Computed values

CuAg5 (P4/mmm, No. 123), neutral Ag-site vacancy (V_Ag) (site 3 of 3), 24-atom simulation cell, Cu-rich chemical potentials by r2SCAN+SOC (remark: doubtful: it includes the strain energy of another functional's geometry) -> E_form 0.99 eV
Y4MnGe8 (Pmm2), neutral Mn-on-Ge antisite (site 2 of 8), 26-atom cell, from the pure elements by PET-OMat-S (machine-learned potential) -> E_form 1.28 eV
Ga3InAg4La2 (P-4m2, No. 115), neutral Ga-site vacancy (V_Ga) (4-fold site), pure-element reservoirs, 30-atom supercell by PET-OMat-S (machine-learned potential) -> E_form 1.27 eV
Al4AuCaGe2 (R-3m, No. 166), neutral Ge-site vacancy (V_Ge), pure-element reservoirs, 32-atom supercell by hybrid DFT (HSE06) (remark: doubtful: it includes the strain energy of another functional's geometry) -> E_form 2.06 eV